First-principles data

According to rev-vdW-DF2, the MoOBr2 adsorbate on Mo(110) (remark: this method missed its lab check; some starts fell apart, so it may be short-lived) has an adsorption energy E_ads (negative = bound) of -5.26 eV and a formation energy referenced to solid Mo and gas-phase HBr, H2O and H2 of -4.33 eV.
At the RPBE-D3//r2SCAN+rVV10 level, InMe3 adsorbed on bare rutile TiO2(110) (0.87 intact molecules per nm²) (remark: not checked against measurements; depends on the slab's thickness; at best metastable, as a reacted form is lower in r2SCAN+rVV10) shows an adsorption energy (negative if bound) of -0.98 eV.